compound & symmetry & functional & result \\
\hline
Yb2ScNbO6 & Fm-3m & r2SCAN & conduction-band effective mass 0.60 m_e \\
SnGaPd$_6$Sr$_2$ & No. 12 & r2SCAN & number of 5s electrons per tin atom in filled states 1.4; mean energy of the filled tin 5s states measured from the Fermi level -8.02 eV; number of 5p electrons per tin atom in filled states 2.9; mean energy of the filled tin 5p states measured from the Fermi level -3.02 eV \\